Simulation summary

Formula  Symmetry  System  Theory  Remark  Result
NbW2SnS8  P3m1  -  r2SCAN+rVV10  -  density of states within about 0.4 eV of the Fermi level 0.226 states/eV per atom
PtRhSr6  P-31c  silver atom occupying a platinum lattice site (Ag_Pt), 1 in 4  DFT (LDA)  -  density of states within about 0.4 eV of the Fermi level 0.644 states/eV per atom
MnCo3Ni6  P21/m  -  DFT-PBEsol  -  density of states within about 0.4 eV of the Fermi level 1.157 states/eV per atom; spin polarisation near the Fermi level -47.29 %; largest spin moment on one atom 2.996 μB
FeCo2Ga  P4/mmm  neutral Co-on-Fe antisite, 32-atom cell  DFT-PBEsol  -  density of states within about 0.4 eV of the Fermi level 0.694 states/eV per atom; spin polarisation near the Fermi level -23.75 %; net spin moment of the cell 37.81 μB; largest spin moment on one atom 2.747 μB
Al2CaCu2  I4/mmm  neutral vacancy on the copper sublattice (V_Cu) (4-fold site), 30-atom cell  HISS  -  density of states within about 0.4 eV of the Fermi level 0.362 states/eV per atom
C3Mo2Ti2  R-3m  neutral vacancy on the molybdenum sublattice (V_Mo), 28-atom cell  HSEsol  -  density of states within about 0.4 eV of the Fermi level 0.275 states/eV per atom
Ca4NPd2  I4/mmm  neutral oxygen interstitial (O_i), 35-atom cell  HSE12s  -  density of states within about 0.4 eV of the Fermi level 0.286 states/eV per atom
Ti3Al7  P-1  Sn substituting for Al (site 3 of 4), 1 in 21  DFT-HSE06  -  density of states within about 0.4 eV of the Fermi level 0.353 states/eV per atom
hexagonal BaFeO3  -  sodium atom occupying a barium lattice site (Na_Ba) (site 2 of 2), 1 in 6  DFT-HSE06  doubtful: the run may have ended in a false, metastable or unconverged electronic or spin state  density of states within about 0.4 eV of the Fermi level 0.057 states/eV per atom; spin polarisation near the Fermi level 97.58 %
Fe2Co3Pd2  C2/m  -  HISS  doubtful: it relaxed to a cell whose proportions differ from the given one's by over 8%  density of states within about 0.4 eV of the Fermi level 0.279 states/eV per atom; spin polarisation near the Fermi level -23.55 %; largest spin moment on one atom 3.429 μB
CuSc4Zr  P4/mmm  -  DFT (LDA)  -  density of states within about 0.4 eV of the Fermi level 1.398 states/eV per atom
Ag2Ba4Ga  R-3m  lead atom occupying a silver lattice site (Pb_Ag), 1 in 8  DFT-r2SCAN  -  density of states within about 0.4 eV of the Fermi level 0.767 states/eV per atom
Al3NbPd2  P4/mmm  vanadium atom occupying a niobium lattice site, 1 in 4  MS-B86bl  -  density of states within about 0.4 eV of the Fermi level 0.385 states/eV per atom
Ni2SnTi2  P4_2/mnm  -  DFT (LDA)  -  density of states within about 0.4 eV of the Fermi level 0.640 states/eV per atom
GaMn6Sn5Zr  P-6m2  neutral vacancy on the tin sublattice (V_Sn) (site 1 of 4), 39-atom cell  BEEF-vdW  -  density of states within about 0.4 eV of the Fermi level 0.853 states/eV per atom; spin polarisation near the Fermi level -22.55 %; largest spin moment on one atom 2.893 μB
Cu2Nb3  I4/mmm  vanadium atom occupying a niobium lattice site (next to 2 Cu and 12 Nb), 1 in 15  DFT-r2SCAN  -  density of states within about 0.4 eV of the Fermi level 0.597 states/eV per atom